crystal & space group & theory & width of hyperbolic range [eV] & mean interband ε2 from 800 to 2500 nm \\
\hline
Au4Sn2Bi3 & #12 & r²SCAN+rVV10 & 0.00 & 69 \\